PBEsol (partly with r²SCAN force constants) + T-matrix and Boltzmann transport predicts that Bᵢ in gallium nitride GaN (1E20 defects/cc, defect charge +3, free-carrier scattering off) (remark: the same calculation in r2SCAN missed its lab check on dopants that give free carriers; the defect's scattering is probably a little low; from a small supercell, whose images affect the defect strongly; rough, as an atom is too loosely held to be harmonic; the force constants are rough) has a κ_L (⊥ c, 300 K) of 43.2 W/mK and a lattice contribution to the thermal conductivity in the c direction at room temperature of 49.5 W/mK.
r²SCAN + T-matrix and Boltzmann transport predicts that Mgᵢ in zinc-blende BP (1E20 defects/cc, defect charge +2, free-carrier scattering off) (remark: this method missed its lab check on dopants that give free carriers) has a κ_L (300 K, massless defect, IFC perturbation only) of 291 W/mK.
r²SCAN + T-matrix and Boltzmann transport predicts that W_{Al} in alpha-Al₂O₃ (space group R3̄c, no. 167) (charge state +3, free-carrier scattering neglected, defect concentration 1 × 10²⁰ cm⁻³, directionally averaged) (remark: this method missed its lab check on dopants that give free carriers; the defect's scattering is probably a little low) has a κ_L (300 K, boundary MFP 20 nm) of 9.83 W/mK, a κ_L (300 K, boundary MFP 100 nm) of 14.2 W/mK and a κ_L (300 K, boundary MFP 1000 nm) of 19.3 W/mK.
PBEsol (partly with r²SCAN force constants) + T-matrix and Boltzmann transport predicts that C_{P} in gallium phosphide GaP (1E20 defects/cc, defect charge -1, free-carrier scattering off) (remark: the same calculation in r2SCAN missed its lab check on dopants that give free carriers) has a κ_lat at room temperature with the defects modeled as pure mass disorder of 90.3 W/mK.